{"compound": "BaSeS2", "space_group": "P-421m", "method": "r²SCAN+rVV10", "density [g/cm³]": 4.58, "energy above competing phases [meV/atom]": -9, "cohesive energy [eV/atom]": 4.08}
{"compound": "Mn2TiK3As3S", "space_group": "Cm, No. 8", "method": "r²SCAN+rVV10", "density [g/cm³]": 3.16, "energy above competing phases [meV/atom]": 154, "cohesive energy [eV/atom]": 3.47}
{"compound": "scandium indium antimonide ScInSb2", "space_group": "P1, No. 1", "method": "r²SCAN+rVV10", "density [g/cm³]": 5.65, "energy above competing phases [meV/atom]": 51, "cohesive energy [eV/atom]": 3.73, "states at Fermi level [per eV per atom]": 0.14}
{"compound": "tungsten manganese boride W4MnB4", "space_group": "Immm, No. 71", "method": "r2SCAN", "density [g/cm³]": 14.50, "energy above competing phases [meV/atom]": 49, "cohesive energy [eV/atom]": 7.01, "states at Fermi level [per eV per atom]": 0.30}
{"compound": "RuIrO3", "space_group": "P1", "method": "r2SCAN", "density [g/cm³]": 10.28, "energy above competing phases [meV/atom]": 75, "cohesive energy [eV/atom]": 5.32, "states at Fermi level [per eV per atom]": 0.47}
{"compound": "NiAs-type baria", "space_group": "P6_3/mmc, No. 194", "method": "r2SCAN", "density [g/cm³]": 6.20, "cohesive energy [eV/atom]": 5.18, "experimental value": "BaO (Fm-3m): cohesive energy = 5.09 eV per atom; BaO (halite type, Fm-3m): density = 6.02 g/cm³"}
{"compound": "calcium titanium vanadium nitride Ca2TiVN4", "space_group": "R-3m, No. 166", "method": "r2SCAN", "density [g/cm³]": 4.36, "energy above competing phases [meV/atom]": 148, "cohesive energy [eV/atom]": 5.48, "states at Fermi level [per eV per atom]": 0.09}
{"compound": "cesium silver fluoride CsAgF6", "space_group": "Pa-3, No. 205", "method": "r2SCAN", "density [g/cm³]": 4.08, "energy above competing phases [meV/atom]": -42, "cohesive energy [eV/atom]": 2.61}
{"compound": "intermetallic HoTi2Al", "space_group": "Pbcm, No. 57", "method": "r2SCAN", "density [g/cm³]": 5.91, "energy above competing phases [meV/atom]": 39, "states at Fermi level [per eV per atom]": 0.55}
{"compound": "thallium indium tantalum sulfide Tl2InTaS5", "space_group": "P-1, No. 2", "method": "r2SCAN", "density [g/cm³]": 5.88, "energy above competing phases [meV/atom]": 52, "cohesive energy [eV/atom]": 4.05}
{"compound": "Y2Ga11O4", "space_group": "R-3m", "method": "r2SCAN", "density [g/cm³]": 5.63, "cohesive energy [eV/atom]": 4.21, "states at Fermi level [per eV per atom]": 0.203}
{"compound": "silver gallium aluminum oxide Ag2GaAlO4", "space_group": "P2_1/m, No. 11", "method": "r2SCAN", "density [g/cm³]": 6.80, "energy above competing phases [meV/atom]": 4, "cohesive energy [eV/atom]": 4.74}